Simulation summary

pristine NiSi(010) in the Pnma setting with b as the smallest lattice parameter, surface Ni atom (bonded to 5 Si, and to C and Al of the adsorbate; 0.2 Å above the adsorbate-free surface's top heavy atom) beside intact adsorbed AlMe3, adsorption density 0.89 nm⁻²; PBEsol ΔSCF on r2SCAN+rVV10 geometries (remark: its lab check passed, but had no case like this; the thin slab distorts; the surface is metastable, as it has a lower form; at best metastable, as a reacted form is lower); Ni 2p3/2 core-level shift with respect to the substrate line -0.69 eV